First-principles data

PET-OMat-S (machine-learned potential) run on YbPb3 [Pm-3m], (111) surface, 8.3 Å film finished: surface formation energy = 0.33 J/m²
r2SCAN meta-GGA run on Hf2Pd2Au [Cmcm], (110) surface, 9.3 Å film finished: surface formation energy = 1.85 J/m²
HISS run on Sr2CaIn2As4 [C2/m, #12], (010) surface plane, film 8.5 angstroms in thickness (remark: doubtful: it includes the strain energy of another functional's geometry) finished: surface formation energy = 0.82 J/m²
PET-OMAD-S (machine-learned potential) run on KNCO [R3m], (11-20) surface, 12.5 Å film finished: surface formation energy = 0.17 J/m²
HISS run on SrIrRh2Ga4 [R-3m], (10-10) surface, 6.1 Å film (remark: doubtful: it includes the strain energy of another functional's geometry) finished: surface formation energy = 1.52 J/m²
HSE06 hybrid DFT run on PtAu3 [R-3m, #166], (11-20) surface plane, film 4.3 angstroms in thickness (remark: doubtful: it includes the strain energy of another functional's geometry) finished: surface formation energy = 1.33 J/m²
r²SCAN+SOC run on CaPdGa2Ge [I4mm, #107], (100) surface plane, film 8.2 angstroms in thickness (remark: doubtful: it includes the strain energy of another functional's geometry) finished: surface formation energy = 0.94 J/m²
DFT (PBEsol) run on NbAu [P4/mmm, #123], (110) surface plane, film 10.0 angstroms in thickness finished: surface formation energy = 2.02 J/m²